Simulation summary

* tantalum monocarbide (space group Fm-3m, #225), vacancy-mediated hafnium diffusion, substitutional on the Ta site, paired with V_Ta: optB86b-vdW on r2SCAN geometries (remark: the same calculation in r2SCAN missed its lab check) diffusion activation energy at constant vacancy concentration 5.58 eV
* RhAl (space group Pm-3m), Y migration by the vacancy mechanism, on Al's site, paired with a vacancy of Al: r²SCAN (remark: this method missed its lab check; an upper bound) diffusion activation energy at constant vacancy concentration 1.92 eV
* tantalum mononitride (space group P-6m2, #187), vacancy-mediated palladium diffusion, substitutional on the N site, paired with V_N: RPBE on r2SCAN geometries (remark: the same calculation in r2SCAN missed its lab check) diffusion activation energy at constant vacancy concentration 2.67 eV
* zirconium disilicide (space group Cmcm, #63), vacancy-mediated tungsten diffusion, replacing Zr, paired with a vacancy on the Zr sublattice, axis lengths c < a < b: PBEsol on r2SCAN geometries (remark: the same calculation in r2SCAN missed its lab check; an upper bound) diffusion activation energy at constant vacancy concentration 4.59 eV